Calculated properties

Calculations on interstitial Cl in amorphous In-Ga oxide (In:Ga = 1:5) (at a site where it rests at charge -1 as a chloride ion, with Cl bonded to In at 2.52 Å, Ga at 2.66 Å, Fermi level at the conduction band minimum, against ½Cl2) with r²SCAN (remark: a learned potential made the glass; not checked against measurements; one site in one model; includes a lasting rearrangement of the glass) yield a formation energy of the defect in the -1 charge state of -0.88 eV. With HSE06, we obtain for the F_{O} defect in zircon-type ZrSiO4 (charge 0, spin 1/2, about Cs symmetry, nucleus: Zr with 7 O at 2.12 to 2.34 Å, with the most spin) (remark: hardly checked against measurements for such a metal; this charge is never the stable one; the orbital term is left out, and may be large; the isotropic part lacks core polarization) a b(⁹¹Zr) (axial hf coupling, A∥ = a + 2b) of 23.1 MHz. Calculations on an Sb atom dissolved interstitially in amorphous Si3N4 (+1 charge state, Fermi level at the middle of the gap, averaged over supercells using the most stable site in each) with r²SCAN+rVV10 on r²SCAN geometries (remark: not checked against measurements; a learned potential made the glass; the guest binds to a flaw of the glass in some cells) yield a solution energy with a gas-phase Sb atom as reference of 0.25 eV. With HISS, we obtain for a Si vacancy near the interface of Si3N4 on Si(111) (3.7 Å into the Si from interface 1, at a site bonded to 4 Si) (remark: one site in one model; the defect moves or rebonds away from this site; the same calculation in HSE06 missed its lab check) a 0/-1 trap level above the silicon valence band edge of 1.09 eV. With r²SCAN, we obtain for an O atom (bonded to 3 In and 1 Zn; 3.19 Å from the defect) at an O vacancy with one H 2.2 Å away (charge -1; as H on metal; the missing O was bonded to 2 Ga and 1 Zn; the metals nearest to the vacant site are Ga at 1.6 Å, Zn at 1.7 Å, Ga at 2.7 Å, Zn at 3.1 Å and Zn at 3.2 Å) in amorphous In-Ga-Zn oxide (In:Ga:Zn = 1:1:2) (remark: such values missed their lab check; a learned potential made the glass; metals trap two of the electrons, and in HSE06 such forms are almost never as stable as charge +1; includes a lasting rearrangement of the glass) a C_Q(¹⁷O) of 1.90 MHz and an EFG asymmetry parameter η of 0.73. With r²SCAN, we obtain for an O atom (neighbours Ga at 1.84 Å (which has 4 O), Ga at 1.94 Å (6 O), Ga at 2.02 Å (6 O), Ga at 2.22 Å (5 O)) in amorphous Ga2O3 (undefected host, quenched structure no. 8) (remark: not checked against measurements; a learned potential made the glass) an initial-state contribution to the O 1s binding energy shift from the average over O atoms in the defect-free film of -0.12 eV. Calculations on the F⁻ + CF3CHCF3⁺ (rearranged) ion-pair channel of gas-phase CF3CHFCF3 under electron impact (parent molecule: 1,1,1,2,3,3,3-heptafluoropropane) with CCSD(T)//ωB97X-D3(BJ) (remark: not checked against measurements) yield a thermochemical threshold at 0 K of 10.71 eV. With TASK on r²SCAN geometries, we obtain for the F-43m SiGe host with vanadium incorporated at 3.12% of the silicon lattice positions (7.3×10²⁰ cm⁻³) (ordered alloy supercell, periodic charge-neutral doping, pristine r2SCAN lattice constants, SOC not included) (remark: not checked against measurements) a mean energy of the majority-spin V d level in the valence band relative to the VBM of -0.45 eV, a bottom of the majority-spin V d level in the valence band (above the valence band edge) of -0.76 eV, an upper edge of the majority-spin V d band in the valence band, relative to the VBM of -0.22 eV, an occupancy of the spin-majority V-derived d level in the VB of 99 % and a share on V of the majority-spin V d level in the valence band of 66 %. With r²SCAN on r²SCAN+rVV10 geometries, we obtain for a surface Hf atom (bonded to 6 O, and to I of the adsorbate; 1.4 Å below the adsorbate-free surface's top heavy atom; one of 4 alike) beside intact adsorbed HfI4 on clean m-HfO2(-111) (θ = 0.76 nm⁻²) a Bader effective charge of hafnium in the ground state of 2.58 e, a Hf Bader charge (core-hole state, incl. hole charge) of 2.67 e and an initial-state ΔBE(Hf 4f7/2) range across like atoms (max − min) of 0.35 eV. With HSE06-D3(BJ)//r²SCAN+rVV10, we obtain for the reaction SnCl4(g) → SnCl3* + Cl* (dissociative adsorption; SnCl3 goes to the Sn atom and Cl to the Ge atom) at neighbouring atoms of two dimers in one row (bare Ge and bare Sn) on otherwise H-passivated Ge(001)-2×1 surface (2.56 nm² simulation cell) (remark: not checked against measurements) an energy of reaction, from isolated reactants to product of -2.84 eV. With HSE06-D3(BJ)//r²SCAN+rVV10, we obtain for the etch step (*O)3SiH + HF(g) + H2O(g) → (*O)2SiHF + *OH + H2O(g) (HF breaking the Si-O back bond, with H2O as the proton's relay) on low-cristobalite SiO2(101) with 4.9 Si-H per square nanometre (lateral cell size: 1.63 nm²) (remark: not checked against measurements) a ΔE_ads of the co-adsorbed reactant pair (negative if favorable) of -0.76 eV, an energy of reaction for infinitely separated reactants and products of 0.14 eV, a reaction energy from separated reactants to separated products at the most favorable site found of -0.28 eV and a reaction energy ΔEr (free reactants to adsorbed products, desorption excluded) of -0.35 eV. With r²SCAN+rVV10, we obtain for NH2 adsorbed on fluorinated bixbyite Y2O3(111) with 9.3 F per nm² (molecular adsorption, coverage 0.52 nm⁻²) (remark: not checked against measurements; one of several forms of this termination) an electronic adsorption energy ΔE_ads, exothermic negative of -0.83 eV. Calculations on an O atom (of a hydroxyl; neighbours Zn at 2.03 Å (which has 4 O), Zn at 2.12 Å (5 O), In at 2.37 Å (5 O); H at 0.968 Å; 0.97 Å from the defect) at interstitial H (charge -1; as a hydroxyl; nearest metals Zn at 2.5 Å, Zn at 2.6 Å, In at 2.8 Å, Ga at 2.9 Å and Zn at 3.1 Å) in amorphous InGaZnO4 of low density (5.24 g/cm³) with r²SCAN ΔSCF (remark: a learned potential made the glass; the structure isn't a minimum in HSE06; metals trap two of the electrons, and in HSE06 such forms are almost never as stable as charge +1; without the cell's charged background, about 0.2 eV higher per unit of positive charge) yield an O 1s chemical shift in binding energy, referenced to the average of all O sites in the defect-free film of 1.62 eV. With rev-vdW-DF2, we obtain for the reaction CH3C(CH2)NC(CH2)NCH(CH2)CH2* → CH2CH(CH2)NC(CH2)NC(CH2)CH2* + H* on Ni/Si-terminated NiSi(010) (axes b < a < c) a C-H bond length in the transition state (breaking bond) of 1.54 Å, a TS imaginary mode frequency with a frozen slab (absolute value) of 944 cm⁻¹, a Bader charge on the adsorbate in the transition state (net) of -2.69 e and a zero-point vibrational energy correction to the forward reaction barrier of -0.15 eV. With DD-PBE0 on HSE06 geometries, we obtain for the (Se_{Si} + As_{Si}) complex in Si-I (charge 0, spin 1/2, about C3v symmetry, nucleus: Si with 4 Si at 2.35 to 2.36 Å, 3.86 Å from the atom with the most spin, mean of 3 alike) (remark: probably depends on the cell's size) a Voronoi spin population of the atom of 0.010 electrons. With r²SCAN, we obtain for interfacial diffusion of C at the Cu(111)/Ru(0001) coincidence interface (13:12 interface supercell, azimuthal rotation 16.1°, misfit strain of -2.7% and -2.7% taken up by Ru) (remark: this method missed its lab check; an idealized interface; metastable, as the host can rebuild around the defect) a total activation energy for diffusion along [-101] of 1.08 eV, a total activation energy for diffusion along [1-21] of 1.08 eV, an activation energy in the easiest direction minus the bulk value of -0.08 eV and an activation energy in the easiest direction minus the bulk value, plus the segregation energy of -2.08 eV.